Calculated properties

tetragonal rutile vanadium dioxide, (1 0 0) face, film 4.6 angstroms in thickness | GGA-PBE | density of states N(E) averaged over approximately E_F ± 0.2 eV: 0.412 states/eV per atom | spin polarization near the Fermi level: 99.56 % | highest spin moment of any atom: 1.040 μB
copper rhodium sulfide (CuRh2S4) (I41/amd), neutral S interstitial, 28 atoms per supercell, pure elements as reference | PET-OMAD-S (machine-learned potential) | E_f: 1.83 eV
tungsten molybdenum sulfide (WMo3S8) (Cm), 2D sheet, thickness 1 layer | HSE | ionization energy: 6.30 eV
Sc2Ge2S5 (P-3m1), 2D sheet, thickness 1 layer | LDA | CBM depth below vacuum: 5.36 eV
Si2GeSn (P3m1), (11-20) surface, 6.1 Å film, hydrogen-capped | GGA-PBEsol | calculated band gap E_g: 1.76 eV
W4SeTe7 (Pm), neutral H interstitial, 24-atom cell, from the pure elements | PET-MAD-S 1.6 (machine-learned potential) (remark: doubtful: it includes the strain energy of another functional's geometry) | E_f: 0.38 eV
GeSiO4 (P21), neutral O vacancy (site 3 of 4), 24-atom cell | HSE06@PBE | calculated widest band gap in the vicinity of the Fermi level: 5.414 eV | calculated energy of the lowest unoccupied state relative to the highest occupied state: 5.414 eV
CsCl-type FeCo, (1 1 0) face, film 12.1 angstroms in thickness | PET-OMat-S (machine-learned potential) | surface energy σ: 2.31 J/m^2
palladium platinum telluride (PdPtTe2) (P-3m1) | PET-OMAD-S (machine-learned potential) | formation energy per atom: -0.27 eV per atom
LiCrSi2O6 pyroxene (C2/c), neutral antisite Si on the Cr sublattice, 40 atoms per supercell, pure elements as reference | r2SCAN+rVV10 (remark: doubtful: it includes the strain energy of another functional's geometry) | E_f: 1.15 eV
HfZrN2O (Cm), neutral Hf monovacancy (site 1 of 3), 30 atoms per supercell, pure elements as reference | GGA-PBEsol | E_f: 9.34 eV
MgZn3O4 (P3m1), (11-20) surface, 6.5 Å film | r²SCAN | CBM depth below vacuum: 3.86 eV